Cd$_{2}$Ge$_{2}$Sb$_{3}$N (#5), (100) facet
functional: DFT-PBEsol
electron work function: 4.59 eV